DFT results

compound & case & functional & remark & energy of the initial state relative to the neutral site alone and HF in the gas [eV] \\
\hline
ordinary Si-Si bond near the interface between SiO$_{2}$ and Si(001) (model 2) & 1.9 Å into the Si from interface 1, total charge 0, reaction: Si-Si + HF → Si-F + H-Si & HSE & one path at one site in one model; an end point may not be fully relaxed; the path dips below its start; the reactants have a lower arrangement; not checked against measurements & 0.11 \\